DFT results

rev-vdW-DF2 run on HCO adsorbed on Ir(211) precovered with 1.6 hfac per nm², 1.82 nm² cell, hfac: hexafluoroacetylacetonate finished: shortest C–Ir bond length between adsorbate and surface = 1.95 Å, shortest O–Ir bond length between adsorbate and surface = 2.11 Å, C–H bond distance in the adsorbate = 1.11 Å, C–O bond distance in the adsorbate = 1.27 Å